Simulation summary

[ωB97M-V//r2SCAN+rVV10] a-Al2O3 with a surface OH coverage of 7.2 per nm², reaction C2H2N3* + H* → triazole at a full inhibitor layer of 1,2,4-triazole (bound by triazole + OH* → C2H2N3* + H2O; 2.7 per nm²), A = 1.11 nm² per cell (remark: r2SCAN+rVV10 missed its lab check on layers' densities and losses; one patch of a glass that a learned potential made; the slab has a lower form): activation barrier = 2.45 eV, reaction energy (to the adsorbed products) = 1.04 eV, reaction energy (to the separated products) = 3.01 eV, desorption energy of the gaseous product = 1.96 eV
[r2SCAN+rVV10] 2×1-reconstructed Si(001) with rebonded SB steps, otherwise Cl-terminated, reaction CH3* + H* → CH4(g) (recombinative desorption) at two neighbouring rebonded atoms at a step's foot (Si-CH3 and Ge-H), A = 4.73 nm² per surface cell (remark: this method missed its lab check on barriers): activation barrier = 2.65 eV, reverse barrier (from the adsorbed products) = 0.90 eV
[RPBE//r2SCAN+rVV10] H-terminated Ge(100)-(2×1) (one H per dimer atom), etch step (*Ge)2(*GeH)GeH + H2O(g) + H2O(g) → (*Ge)2(*GeH)Ge(OH) + H2(g) + H2O(g) (H2O replacing H, with a second H2O as the proton's relay), simulation cell of 1.28 nm² (remark: r2SCAN+rVV10 missed its lab check on barriers): activation barrier (from the adsorbed state) = 1.60 eV, transition-state energy (relative to the separated reactants) = 1.69 eV, reverse barrier (from the adsorbed products) = 1.60 eV, overall barrier (largest rise from any state to a later one, desorption included) = 1.69 eV
[HSE06-D3(BJ)//r2SCAN+rVV10] otherwise H-covered Si(001)-2×1, reaction P(SiH3)3(g) → P(SiH3)2* + SiH3* (dissociative adsorption) at the two atoms of one dimer (bare Si and bare Si), 2.36 nm² cell (remark: r2SCAN+rVV10 missed its lab check on barriers): activation barrier (from the adsorbed state) = 0.32 eV, transition-state energy (relative to the separated reactants) = -1.47 eV, reverse barrier = 1.54 eV